Computed values

DFT (PBEsol) run on polar orthorhombic (Pca21) ZrO2 with Sc on 12.5% of the cation sites and Nb on 12.5% of the cation sites, stress-free, one quasi-random Zr24Sc4Nb4O64 cell, uniform polarization reversal through the tetragonal structure (remark: not checked against measurements) finished: switching barrier = 40.1 meV per formula unit, energy of the reversed state relative to the start, with the dopants left in place = -0.5 meV per formula unit, spontaneous polarization (half the charge switched along c) = 55.3 μC/cm²
DFT-LDA run on polar orthorhombic (Pca21) ZrO2 with Y on 6.25% of the cation sites and compensating vacancies on 1.56% of the O sites, (001) film at +2% biaxial strain, one quasi-random Zr30Y2O63 cell, uniform polarization reversal with oxygen crossing the cation planes, through Pbcm (remark: not checked against measurements) finished: switching barrier = 130.8 meV per formula unit, energy of the reversed state relative to the start, with the dopants left in place = 2.7 meV per formula unit, spontaneous polarization (half the charge switched along c) = 67.2 μC/cm²